First-principles data

Calculations on the intermetallic Ru2CoNiAl4(100) surface (I4/mmm, No. 139) (6.2 Å thick) with DFT-PBEsol yield a WF of 4.93 eV.